monoclinic PbSn2O3 (P21/m), (010) face, 3.9 Å thick by MACE-MPA-0 (machine-learned potential) => surface energy 0.39 J/m²
monoclinic RuCoSi2 (P21) by PBEsol => volume 11.9 Å³ per atom
rhombohedral CoCu (R-3m), (11-20) face, 4.9 Å thick by PET-OMat-S (machine-learned potential) => surface energy 2.00 J/m²
NbO2 (niobium(IV) oxide), 2D slab, in-plane strain ε_xx = ε_yy = +1% by r2SCAN (remark: doubtful) => density of states within about 0.4 eV of the Fermi level 0.579 states/eV per atom
corundum-type diindium trioxide, (10-11) face, 9.2 Å thick by RPBE => ionization energy 6.28 eV; vs experimental value: In2O3 (Ia-3): ionisation energy = 8.15 eV
orthorhombic HfPtSi2 (Pmc21) by PBEsol => volume 16.0 Å³ per atom
beta-tin difluoride (P212121), (001) face, 12.4 Å thick by PBEsol (remark: doubtful: the cells may differ in a second way, such as a distortion that only some of them made, so their differences needn't come from the stated change) => electron affinity 2.30 eV
hexagonal AgIn (P-6m2) by PBE => density of states within about 0.4 eV of the Fermi level 0.322 states/eV per atom